DFT results

## CrNb₅O₆ (I4/mmm)
r2SCAN meta-GGA results
formation energy: -2.13 eV/atom

## Co7Ge (C2/m)
r2SCAN meta-GGA results
formation energy: 0.01 eV/atom

## Sr8V8O23 (I4/mmm)
r2SCAN meta-GGA results
formation energy: -3.00 eV/atom

## NbCuSiSb (P4/nmm)
r²SCAN+rVV10 results
formation energy: -0.26 eV/atom

## L10 NiCu (P4/mmm)
r2SCAN meta-GGA results
formation energy: 0.08 eV/atom

## Sn₃Si₃Bi (P3)
r2SCAN meta-GGA results
formation energy: 0.07 eV/atom

## LaYIrO5 (Pnma)
r2SCAN meta-GGA results
formation energy: -2.58 eV/atom

## Sr₅O₄ (P4/nmm)
r2SCAN meta-GGA results
formation energy: -2.60 eV/atom

## HfV₆Te₈ (P3̄m1)
r²SCAN+rVV10 results
formation energy: -0.68 eV/atom

## PbNiF₆ (Fm3̄m)
r2SCAN meta-GGA results
formation energy: -2.12 eV/atom

## PdAg2 (P-3m1)
r2SCAN meta-GGA results
formation energy: -0.06 eV/atom

## PtHfTeSe₆ (P2/m)
r²SCAN+rVV10 results
formation energy: -0.59 eV/atom

## Y₂C₃Sb (Cm)
r²SCAN+rVV10 results
formation energy: -0.59 eV/atom

## Ni3ZrO5 (Cm)
r²SCAN+U results
formation energy: -1.98 eV/atom

## YAg₂ScO₄ (P3̄m1)
r2SCAN meta-GGA results
formation energy: -2.45 eV/atom

## Pt₃RhO₅ (P2/m)
r2SCAN meta-GGA results
formation energy: -0.58 eV/atom